Calculated properties

## Ge2Ru [C2/m], at a pressure of 10 GPa
r2SCAN meta-GGA results
a-axis length: 8.871 Å
length of lattice vector b: 3.019 Å
c lattice constant: 7.542 Å
crystal density: 9.263 g cm⁻³
average nearest-neighbor distance: 2.447 Å
minimum first-shell distance around Ru: 2.458 Å

## InAl2P3 [Cc]
r2SCAN meta-GGA results
a-axis length: 6.870 Å
length of lattice vector b: 11.92 Å
c lattice constant: 6.865 Å
crystal density: 3.278 g cm⁻³
average nearest-neighbor distance: 2.394 Å
conventional unit-cell parameter β: 109.3 °